Calculated properties

Sc2N (#186)
functional: rMS-RPBEl
density of electronic states g(E) within roughly 0.2 eV on either side of the Fermi level: 0.703 states/eV per atom